DFT results

| Crystal | Space group | Case | Functional | Remark | Result |
|---|---|---|---|---|---|
| monoclinic V2ZrN3 | C2/m, No. 12 | - | PBE | - | density ρ 6.465 g/cm³; average nearest-neighbor distance 2.060 angstrom; lattice parameter along the a axis 13.40 angstrom; b 3.047 angstrom; lattice constant c 6.046 angstrom; ∠(a, c) of the conventional cell 101.9 degrees |
| orthorhombic MnNbZr | Imma, No. 74 | uniaxial strain ∥ [001]: +0.8% | PBE | - | lattice parameter along the a axis 5.282 angstrom; b 5.504 angstrom; lattice constant c 7.149 angstrom; density ρ 7.640 g/cm³; average nearest-neighbor distance 2.719 angstrom; shortest Nb nearest-neighbour distance 2.614 angstrom |
| BiSbSe3 | - | two-dimensional crystal | PBEsol | without LO-TO splitting | highest phonon wavenumber at q = 0 (without LO–TO splitting) 201 1/cm |
| Y3CoAu5 | R-3 | - | PBE | - | V/N 20.9 Å^3/atom |